Simulation summary

## Mg2Cd3S5 (R3m)
DFT-PBEsol results
min. optical phonon freq. at Γ (imag. as negative): 30.15 cm^-1
average ε∞: 5.324
directionally averaged long-wavelength refractive index: 2.307
birefringence Δn (ne − no): -0.026

## Mg4Ga2AsPN8 (Pm)
DFT-PBEsol results
polycrystalline shear wave velocity: 4.368 km/s
Debye temperature from elastic constants: 644.0 K